Calculated properties

Task: estimate the r2SCAN result for Y<sub>3</sub>CoRuSi<sub>3</sub> (space group Cmc2<sub>1</sub>).
Answer: V/N 19 A^3/atom

Task: estimate the r2SCAN result for ScCrC<sub>2</sub> (space group Pmmn).
Answer: V/N 10 A^3/atom

Q: What does r2SCAN give for NaMn<sub>4</sub>AsS<sub>3</sub> (space group Pmm2)?
A: The V/N is 25 A^3/atom.

Task: estimate the r2SCAN result for Co4Pt3Sn (space group P-4m2).
Answer: V/N 14 A^3/atom

Task: estimate the r2SCAN result for CsHoS2 (space group R-3m).
Answer: V/N 29 A^3/atom

Task: estimate the r2SCAN result for Pt3Ge (space group I4/mcm).
Answer: V/N 15 A^3/atom

Q: What does PBE give for K<sub>3</sub>TbSe<sub>3</sub> (space group R3m)?
A: The V/N is 35 A^3/atom.

Q: What does r2SCAN give for Cs2BaPuO6 (space group Fm-3m)?
A: The V/N is 20 A^3/atom.

Task: estimate the r2SCAN result for Mn<sub>3</sub>SeS<sub>2</sub> (space group Cmc2<sub>1</sub>).
Answer: V/N 23 A^3/atom

Q: What does r2SCAN+rVV10 give for K<sub>2</sub>Cd<sub>3</sub>Te<sub>4</sub> (space group P4<sub>2</sub>/mcm)?
A: The V/N is 34 A^3/atom.

Task: estimate the r2SCAN result for LuB6 (space group Pm-3m).
Answer: V/N 10 A^3/atom

Q: What does r2SCAN give for SrCo<sub>2</sub>B<sub>2</sub> (space group I4/mmm)?
A: The V/N is 14 A^3/atom.